Computed values

| Formula | Space group | Case | Method | Result |
|---|---|---|---|---|
| TiTc2Si6 | Fmmm | - | r²SCAN | volumetric mass density 5.82 g cm⁻³; energy relative to competing phases 51 meV per atom; cohesive energy 5.50 eV atom⁻¹; N(E_F) 0.15 per eV per atom |
| V3(BO3)2 | Pnnm | - | r2SCAN+U | V/N 9.9 A^3/atom |
| Y7PuB16 | P6/mmm | - | r²SCAN | magnetic moment 0.00 μB/atom |
| Zr2Ni6Rh | C2/m | (13-1) surface plane | r²SCAN | work function φ 4.13 eV |
| Heusler LiNi2Ge | Fm-3m | nonmagnetic calculation | r²SCAN | bulk modulus K 148 GPa |
| ZrInAl2 | I4/mmm | (211) surface | r²SCAN | work function φ 4.01 eV |
| NaBa2Cr4P4 | I4mm | - | r2SCAN+rVV10 | bulk modulus K 52 GPa |
| NaPtRhO4 | Pnma | O-site N | the study of a defect (r2SCAN, against HSE06's band edges, with one trapped carrier's self-interaction removed) | E_f(defect) at E_F = (E_V + E_C)/2 for the most favorable chemical potentials 2.85 eV |